DFT results

Se vacancy with added 2 H near the interface of amorphous HfO2 on monolayer WSe2, 1.6 Å into the monolayer WSe2 from interface 1 by HSE06+D3(BJ) (remark: one site in one model; shallow levels aren't counted) => energetically favored charge state with EF at the top of the valence band of monolayer WSe₂ 2 e, stable charge state with the Fermi level at the conduction band minimum of monolayer WSe₂ -1 e